First-principles data

According to RPBE, ordered In0.75Al0.25N (Cm, monoclinic) ((001) biaxial strain, ε = +0.75%) has an electron effective mass of 0.06 electron masses.
According to DFT-PBEsol, GeMgSb2 (Pna2_1, orthorhombic) ((001) biaxial strain, ε_∥ = +1%, ε_⊥ = 0) has a mean distance to the nearest neighbour of 2.692 Å, a shortest distance from Ge to its first shell of neighbours of 2.645 Å and a longest distance from Ge to its first shell of neighbours of 2.671 Å.
According to DFT (LDA), NiO2 (R-3m) (+2.4% biaxial strain in the (0001) plane) has a volume of 10 Å³ per atom.
At the PET-OMat-S (machine-learned potential) level, Al2Ge2Ni7 (P-6m2, hexagonal) shows a shear modulus (Hill average) of 56.12 GPa, a Young's modulus (Hill average) of 150.6 GPa, an elastic constant C11 of 264.7 GPa, an elastic constant C12 of 158.2 GPa, an elastic constant C13 of 75.89 GPa and an elastic constant C33 of 280.3 GPa.